Calculated properties

| compound | space group | theory | calculated density [g/cm^3] | mean distance to the closest neighbouring atom [Å] | lattice parameter along the a axis [Å] | mean bond length between the Ru site and its 8 nearest neighbours [Å] |
|---|---|---|---|---|---|---|
| Heusler TiRu2Al | Fm-3m | DFT (PBEsol) | 8.409 | 2.609 | 6.026 | 2.609 |